Calculated properties

PBE predicts that PZT 50/50 (Pb2ZrTiO6) (space group P4/mmm, no. 123) has a hole effective mass m_h* harmonically averaged over directions of 0.445 m_0.
PBE predicts that In2GaAlO6 (indium gallium aluminum oxide) (space group R3, no. 146) (using the Sc2GaAlO6 cell parameters) has a hole effective mass m_h* harmonically averaged over directions of 1.829 m_0.
r2SCAN gives K3TaO8 (space group I-42m) (-0.75% biaxial strain in the (001) plane) (remark: doubtful: two programs disagree under PBEsol) a hole effective mass m_h* harmonically averaged over directions of 3.825 m_0.
LDA gives InGa2Al2P5 (indium gallium aluminum phosphide) (space group Imm2, no. 44) (-3.6% equibiaxial strain in (010)) a hole effective mass m_h* harmonically averaged over directions of 0.273 m_0, a strain energy per atom of 30.03 meV/atom and an average in-plane normal stress (+ tensile, − compressive) of -6.446 GPa.
PBEsol gives mullite-type Al4Bi2O9 (+2% equibiaxial strain in (001)) a hole effective mass m_h* harmonically averaged over directions of 2.019 m_0, a strain energy per atom of 6.222 meV/atom and an average in-plane normal stress (+ tensile, − compressive) of 4.435 GPa.
mBJ gives ordered Sn0.75Si0.25O2 (space group R-3, no. 148) (+0.8% equibiaxial strain in (0001)) a hole effective mass m_h* harmonically averaged over directions of 2.314 m_0.
RPBE gives alpha-berlinite (aluminum phosphate) (under 20 GPa) a hole effective mass m_h* harmonically averaged over directions of 3.175 m_0.
PBEsol gives BaAl2HfO6 (barium aluminum hafnium oxide) (space group P4/mmm, no. 123) a hole effective mass m_h* harmonically averaged over directions of 1.997 m_0.
r²SCAN+D3(BJ) gives ordered SnS0.25Se1.75 (space group Pm, no. 6) (remark: doubtful) a hole effective mass m_h* harmonically averaged over directions of 0.474 m_0.
PBEsol predicts that ordered MgSe0.8Te0.2 (space group I-4m2, no. 119) has a hole effective mass m_h* harmonically averaged over directions of 0.705 m_0.
PBE+rVV10L gives Li2ZrWO6 (lithium zirconium tungsten oxide) (space group R3, no. 146) a hole effective mass m_h* harmonically averaged over directions of 2.224 m_0.
SCAN gives Ge2BiGaS5 (space group P3m1, no. 156) a hole effective mass m_h* harmonically averaged over directions of 0.394 m_0.